{"formula": "Ti3Cu2O", "sg": "P4132", "case": "(001) face, 8.3-Å-thick slab", "xc": "HSE", "mean density of states in a window of roughly ±0.2 eV centred on EF [states/eV per atom]": 0.625}
{"formula": "Ta6Ru5Rh", "case": "(100) surface slab, ~12 Å thick ({110} of the parent tetragonal lattice)", "xc": "r²SCAN", "mean density of states in a window of roughly ±0.2 eV centred on EF [states/eV per atom]": 0.846}